DFT results

A C atom (bonded to 3 Si at 1.80 Å; 0.0 Å from the defect's centre; 0.8 Å into the 4H-SiC from the interface at the C face (000-1) of 4H-SiC) at a C dangling bond (backed by three Si) (charge -1; 0.8 Å into the 4H-SiC from the interface at the C face (000-1) of 4H-SiC) in a stack of polar-face SiO2/4H-SiC interface model 4 was studied in hybrid DFT (HSE06) (remark: one small model of the interface), where its intrinsic-atomic-orbital (IAO) charge of C (ground state) equals -1.20 e.